First-principles data

According to r2SCAN molecular dynamics, the recoil ejection of SiF3 from the surface of HF-modified H-Si(111) (originally one H on each top Si, 5.2 HF/nm² added) (6.271 eV of recoil energy imparted along the outward normal to the entire SiF3 moiety, attached via 1 Si–Si bond with its Si lying 1.13 Å beneath the topmost atom, 1.15 nm² simulation cell, 0 K, single run) has a potential energy gained by the system at time 14.8 fs of 0.37 eV, a potential energy gained by the system at time 28.3 fs of 0.94 eV, a potential energy gained by the system at time 43.3 fs of 1.52 eV, a potential energy gained by the system at time 61.3 fs of 2.04 eV, a potential energy gained by the system at time 82.3 fs of 2.49 eV and a potential energy gained by the system at time 109.3 fs of 3.12 eV.